Simulation summary

trigonal Re₂W₂SeTe₇ (#156) was studied in r2SCAN+rVV10, where its unit cell dimension a equals 3.572 Å, its c-axis length equals 27.43 Å, its mass density equals 9.384 g/cc and its average distance from each atom to its closest neighbor equals 2.676 Å.